Calculated properties

Q: What does GGA-PBEsol give for CoNiB [Ima2] (+1.6% biaxial strain in the (001) plane, other dimensions held)?
A: The N(E) within ~0.2 eV of E_F is 1.060 states/eV per atom, the electron spin polarization in an energy window around E_F is -35.84 %, the highest spin moment of any atom is 0.389 μ_B, the E_strained − E_unstrained is 8.336 meV atom⁻¹ and the mean in-plane stress σ_∥ (positive = tensile) is 9.360 GPa.

Task: estimate the LAK result for RuNi2Ge6 [P-3m1] (on the lattice of RuNi2Si6).
Answer: N(E) within ~0.2 eV of E_F 0.256 states/eV per atom